Calculated properties

optB88-vdW//rev-vdW-DF2 predicts that Al(CH3CH(CH2)CH3)2F → Al(CH3CH(CH2)CH3)F + CH3CH(CH2)CH3 (all species adsorbed, CoAl(110), Al/Co termination) (remark: the same calculation in rev-vdW-DF2 missed its lab check; an earlier saddle may be higher; no saddle was found on the path) has a proposed-path barrier height above the adsorbed initial state of 0.10 eV and a top of the proposed energy profile, with the gas-phase reactant as the zero of energy of -2.00 eV.
r²SCAN-D4//ωB97X-D3(BJ) predicts that the gas-phase bond fission of CHI2 yielding CI2 + H (remark: not checked against measurements) has a 0 K bond dissociation energy of 3.89 eV.
optB88-vdW//rev-vdW-DF2 predicts that the H-transfer step from adsorbed CH3NCH to the Rh(111) surface, CH3NCH* → CH3NC* + H* (remark: not checked against measurements) has an energy change of the surface reaction, each species adsorbed on its own of 0.03 eV.
LAK on r²SCAN geometries gives an O atom (bonded to 2 Ga and 1 Zn at 1.84 to 1.96 Å) in amorphous Ga-Zn oxide (Ga:Zn = 5:1) (defect-free, quenched sample 2) (remark: such values missed their lab check; a learned potential made the glass) a ¹⁷O NMR quadrupolar coupling parameter C_Q of 4.65 MHz.
r²SCAN+rVV10 predicts that wurtzite-type Al0.67Sc0.33N with yttrium substituted on 8.33% of the cation sites ((0001) film at +3% biaxial strain, one quasi-random Al28Sc16Y4N48 cell, single domain) (remark: functionals disagree widely) has a clamped-ion piezoelectric constant e33 of -0.24 C/m² and an internal-strain contribution to the piezoelectric constant e33 of 4.02 C/m².
scalar-relativistic PBE0 gives the Co–Te pair (neutral atoms, isolated) (lowest electronic state found, spin-unrestricted) (remark: unlike r2SCAN's) a number of spin-up minus spin-down electrons with the atoms 1.2 Å apart of 1.
DFT-LDA predicts that Ca-substituted polar orthorhombic ZrO2 with Ca on 3.12% of cation sites and 1.56% of the O sites vacant to compensate it ((111) film at -2% biaxial strain, one quasi-random Zr31CaO63 cell, uniform polarization reversal with oxygen crossing the cation planes, through Pbcm) (remark: the same calculation in r2SCAN+rVV10 missed its lab check; real films switch at far lower fields) has an intrinsic switching field from the maximum slope of the energy path, forward of 14.4 MV/cm and an ideal coercive field from the steepest point of the switching energy profile, backward of 16.9 MV/cm.
r2SCAN meta-GGA predicts that TiAl (titanium aluminide) [P4/mmm] (L10 structure, in tension along [001], other stresses relaxed) has an elastic strain energy per atom under a tensile strain of 1% of 0.7 meV atom⁻¹, an elastic strain energy per atom under a tensile strain of 2.5% of 4.1 meV atom⁻¹, an elastic strain energy per atom under a tensile strain of 5% of 16.2 meV atom⁻¹, an elastic strain energy per atom under a tensile strain of 7.5% of 35.9 meV atom⁻¹, an elastic strain energy per atom under a tensile strain of 10% of 62.2 meV atom⁻¹ and an elastic strain energy per atom under a tensile strain of 12.5% of 94.5 meV atom⁻¹.
LAK on r²SCAN geometries gives an O atom (bonded to 4 In at 2.06 to 2.33 Å) in amorphous In-Ga mixed oxide with a molar In-to-Ga ratio of 3:1 (defect-free, quenched sample 2) (remark: such values missed their lab check; a learned potential made the glass) a ¹⁷O NMR quadrupolar coupling parameter C_Q of -2.71 MHz.
PBEsol ΔSCF on r²SCAN+rVV10 geometries gives a Si atom (in C3H7Cl2Si; bonded to C and 2 Cl, and to Si of the surface) of the adsorbed product of the step Si-H* + Si(nPr)Cl3 → Si-Si(nPr)Cl2* + HCl on H-terminated Si(100)-(2×1) (one H per dimer atom) (coverage 0.85 per nm²) (remark: its lab check passed, but had no case like this; the product may have lower forms) a Si 2p3/2 core-level binding energy (CLBE, from the surface's pre-adsorption vacuum level, aligned to one measured peak) of 106.10 eV and a Si 2p3/2 chemical shift referenced to the substrate's own Si 2p3/2 line of 2.11 eV.
HSE06 at r²SCAN's lattice gives the B–S complex (B_Si–S_O) in α-quartz silica (charge -1, C1 symmetry, local vibrational mode: the 2nd highest of 2, in a phonon gap) (remark: its lab check passed, but had no case like this; may lie within the host's longitudinal optical band) a harmonic frequency ω of 922 1/cm.
r2SCAN meta-GGA gives tetragonal HfO2 (P42/nmc) whose O sites are 3.12% vacant, uncompensated (stress-free, Hf32O62 cell) (remark: not checked against measurements) a shortest edge length of the pseudo-cubic unit cell of 5.051 Å, an intermediate edge length of the pseudocubic cell of 5.051 Å and a maximum pseudocubic lattice parameter of 5.195 Å.